Crystal & Method & Cell volume per atom [Å3/atom] \\
\hline
chalcopyrite magnesium silicon arsenide & hybrid DFT (HSE06) & 23.4 \\